Simulation summary

CH3CH2OH adsorbed on Mo(110) precovered with 4.5 N(CH3)2 per nm², 1.12 nm² cell; RPBE//rev-vdW-DF2 (remark: the same calculation in rev-vdW-DF2 missed its lab check on clean surfaces; the layer rearranges into a higher form than its reference, and a lower one may exist; it binds differently on the clean surface); ΔΔE_ads vs. clean surface (positive = weaker binding): 0.66 eV